First-principles data

According to r2SCAN+rVV10, the antipolar Pbca phase of ZrO₂ (polar-phase (111) in-plane lattice, ε∥ = -3%, this phase in its lowest-energy epitaxial orientation) has a mean atomic charge of Zr from Bader analysis of 2.68 e and a mean atomic charge of O from Bader analysis of -1.34 e.